| Compound | Symmetry | Method | Result |
|---|---|---|---|
| HfMg<sub>2</sub>N<sub>4</sub>Sn | P2/m, #10 | r²SCAN | volume 11.2 Å³ per atom |
| RhRuScY | P4mm, #99 | r²SCAN | states at the Fermi level per eV per atom of its element (Y 4d) 0.42; states at the Fermi level per eV per atom of its element (Sc 3d) 0.32; states at the Fermi level per eV per atom of its element (Ru 4d) 0.35; states at the Fermi level per eV per atom of its element (Rh 4d) 0.34 |
| Cd<sub>2</sub>GaKO<sub>4</sub> | I-42m, #121 | r²SCAN | nearest neighbours (Ga–O) 1.85 Å; nearest neighbours (Cd–O) 2.21 Å; nearest neighbours (K–O) 2.65 Å |
| TlIF4 | C2/c | r²SCAN | calculated band gap 3.32 eV |
| Ga<sub>4</sub>HfTi<sub>3</sub> | Pmma, #51 | r²SCAN | mean Bader basin volume (Hf) 16.3 Å³; mean Bader basin volume (Ti) 12.1 Å³; mean Bader basin volume (Ga) 19.3 Å³ |
| Br<sub>4</sub>Cl<sub>2</sub>Fr<sub>2</sub>Te | I4/mmm, #139 | r2SCAN+rVV10 | electron mass (in the ab plane) 0.43 m_e; electron mass (along c) 0.85 m_e |
| NaS<sub>3</sub>SbZn | P2<sub>1</sub>/m, #11 | r2SCAN+rVV10 shifted to the HSE06 gap | calculated onset above band gap 0.44 eV; onset of direct absorption at 10 per μm 3.37 eV; direct absorption at 589 nm 0.00 per μm; efficiency of an ideal solar cell 0.5 μm thick by direct absorption 5.6 % |
| Li4CaCu3F12 | Im-3 | r²SCAN | distance to the valence top of the other spin 0.21 eV |